| compound | symmetry | functional | largest atomic moment [μB] | magnetisation [T] |
|---|---|---|---|---|
| Pb15Zr16WO48 | P1 | r²SCAN | 1.63 | 0.04 |